Calculated properties

| Compound | Space group | Case | Theory | Remark | Result |
|---|---|---|---|---|---|
| tetragonal RhCu4Zn5(110) surface | P4/mmm, no. 123 | d_slab = 6.3 Å | r2SCAN | doubtful: the cells may differ in a second way, such as a distortion that only some of them made, so their differences needn't come from the stated change | work function Φ 4.74 eV |
| tetragonal In4PAsSb2 | I-42m, no. 121 | magnesium substitutional on indium (Mg(In)), substituted fraction x = 1/16 | SG4 | doubtful | ΔE_sub -0.08 eV |
| tetragonal MgNi2P2(100) surface | I4/mmm, no. 139 | d_slab = 11.5 Å | LDA | - | D(E) averaged from about 0.2 eV below to about 0.2 eV above EF 0.422 states/eV per atom |
| triclinic NaCuZr2F11 | P-1, no. 2 | - | r2SCAN | - | unit cell dimension a 5.432 Å; b-axis lattice constant 5.780 Å; length of lattice vector c 7.650 Å |
| V2W3CN4 | P3m1 | neutral C vacancy, 40-atom cell | r2SCAN | - | average displacement of first-nearest-neighbor atoms away from the defect site 0.021 Å; max. displacement of host atoms 0.112 Å |
| tetragonal BeCu2Br4 | I-42m, no. 121 | - | r2SCAN+SOC | - | directional harmonic mean hole mass ⟨1/mh*⟩⁻¹ 1.471 m0 |
| monoclinic NbTe3 | P21/m, no. 11 | - | r2SCAN+D3(BJ) | - | heat of formation -0.38 eV/atom |
| chalcopyrite CdGeAs2 | - | lithium substitutional on cadmium (Li(Cd)), substituted fraction x = 1/8 | PET-OMAD-S (machine-learned potential) | - | ΔE_sub -0.47 eV |
| VMnNi14 | P4/mmm | neutral Mn-on-Ni antisite (site 2 of 5), 32-atom cell, from the pure elements | r2SCAN+rVV10 | doubtful: it includes the strain energy of another functional's geometry | defect formation enthalpy ΔHf -0.84 eV |
| rhombohedral LaPd3RhHg | R3m, no. 160 | - | PBEsol | - | D(E) averaged from about 0.4 eV below to about 0.4 eV above EF 0.753 states/eV per atom; energy relative to the composition-weighted average of LaPd4Hg and LaRh4Hg in their F-43m forms 27.00 meV per atom |
| hexagonal LaCuO2 | P63/mmc, no. 194 | cobalt substitutional on copper (Co(Cu)), substituted fraction x = 1/8 | r2SCAN | - | ΔE_sub 0.38 eV |
| monoclinic K2CdSnS4(100) surface | C2, no. 5 | d_slab = 14.2 Å | PBEsol | - | surface energy γ 0.23 J/m^2 |
| tetragonal Ta4In(001) surface | I4/m, no. 87 | d_slab = 5.2 Å | HSE06 | - | work function Φ 3.64 eV |
| tetragonal HfZrSi2Se8 | I-4, no. 82 | - | r2SCAN | - | heat of formation -0.79 eV/atom |
| tetragonal Sr5AgZn4(110) surface | P4/mmm, no. 123 | d_slab = 10.7 Å | r2SCAN | - | average nearest-neighbor distance ⟨dNN⟩ 3.187 Å; distance between the top and bottom atomic planes of the slab 8.467 Å; closest atom–atom distance 3.141 Å |
| ZrNi2Si2 | I4/mmm | Ge substituting for Ni, 1 in 10 | HSE06 | - | D(E) averaged from about 0.4 eV below to about 0.4 eV above EF 0.300 states/eV per atom |